Simulation summary

Crystal & Symmetry & Case & Method & Remark & Surface energy γ [J/m²] \\
\hline
Sc3Cu2Al & P4/mmm & (101) surface, 6.1 Å film & hybrid DFT (HSE06) & doubtful: it includes the strain energy of another functional's geometry & 1.6 \\